Simulation summary

compound	system	functional	remark	+5/+4 trap level above the valence band edge of amorphous InGaZn4O7 [eV]	+4/-1 trap level above the valence band edge of amorphous InGaZn4O7 [eV]
N_O point defect close to the interface of amorphous HfO2 on amorphous InGaZn4O7	5.5 Å into the amorphous HfO2 from interface 2, at a site bonded to 4 Hf	HISS	one site in one model; includes a wider rearrangement of the stack; not converged with the cell's size; the same calculation in HSE06 missed its lab check	2.71	2.87